Ir1 Pd3 Sc2 Si4 (P-4m2, #115) by r2SCAN => nearest neighbours (Pd–Si) 2.34 Å, nearest neighbours (Ir–Si) 2.42 Å, nearest neighbours (Sc–Si) 2.97 Å